First-principles data

PBEsol ΔSCF on r²SCAN+rVV10 geometries predicts that a surface W atom (bonded to 10 W, and to O of the adsorbate; 0.1 Å above the adsorbate-free surface's top heavy atom) beside intact adsorbed iPrOH on pristine tungsten (110) substrate (areal coverage of 0.88 per square nanometer) (remark: its lab check passed, but had no case like this) has a core-level W 4f7/2 binding energy (from the Fermi level, calibrated to one measured line) of 31.47 eV and a core-level W 4f7/2 binding-energy shift (relative to the substrate's own line) of 0.07 eV.
PBEsol ΔSCF on r²SCAN geometries predicts that a W atom (bonded to 1 O at 2.25 Å, 8 W at 2.60 to 3.35 Å and 1 Hf at 3.37 Å; in the electrode's outer plane that the polarization points towards) in a stack of metal–insulator–metal stack of o-Hf₀.₅Zr₀.₅O₂ with W(001) as both electrodes (remark: atoms' shifts narrowly missed their lab check; one small model of the interface) has a core-level W 4f7/2 binding energy (from the Fermi level, calibrated to one measured line) of 30.76 eV, a core-level W 4f binding-energy shift (relative to the mean line inside the electrode) of -0.28 eV, an initial-state part of the W 4f shift (relative to the mean line inside the electrode) of -0.09 eV and a final-state (screening) part of the W 4f shift (relative to the mean line inside the electrode) of -0.19 eV.
RPBE ΔSCF on r²SCAN+rVV10 geometries gives a W atom (in Cl5W; bonded to 5 Cl, and to 3 Rh of the surface) of reacted WCl6 (split into Cl5W (on Rh) and Cl (on Rh)) on bare Rh(111) (coverage 1.01 per nm²) (remark: its lab check passed, but had no case like this; its calibration, in a metal, may not carry over; other products may be lower; less sure for a transition metal in a compound) a core-level W 4f7/2 binding energy (from the Fermi level, calibrated to one measured line) of 32.33 eV.
LAK ΔSCF on r²SCAN geometries predicts that a W atom (bonded to 1 O at 2.05 Å and 10 W at 2.64 to 3.14 Å; in the electrode's outer plane) in a stack of W(110)–monoclinic HfO₂(010)–W(110) junction with O added at an areal density of 5.6 nm⁻² (remark: atoms' shifts narrowly missed their lab check; one small model of the interface) has a core-level W 4f7/2 binding energy (from the Fermi level, calibrated to one measured line) of 30.99 eV and a core-level W 4f binding-energy shift (relative to the mean line inside the electrode) of -0.16 eV.
PBEsol ΔSCF on r²SCAN+rVV10 geometries gives a W atom (bonded to 6 C) of intact adsorbed W(CO)6 on bare TiN(100) (coverage 0.86 per nm²) (remark: its lab check passed, but had no case like this; its calibration, in a metal, may not carry over; less sure for a transition metal in a compound) a core-level W 4f7/2 binding energy (from the Fermi level, calibrated to one measured line) of 31.88 eV.
r²SCAN ΔSCF on r²SCAN+rVV10 geometries gives a W atom (in F4W; bonded to 4 F, and to 2 Si of the surface) of reacted WF6 (split into F4W (on Si and Ti), F (on Si and Ti) and F (on Ti)) on bare C54-TiSi2(001) (coverage 0.64 per nm²) (remark: its lab check passed, but had no case like this; the thin slab distorts; the surface is metastable, as it has a lower form; its calibration, in a metal, may not carry over; other products may be lower; less sure for a transition metal in a compound) a core-level W 4f7/2 binding energy (from the Fermi level, calibrated to one measured line) of 32.87 eV.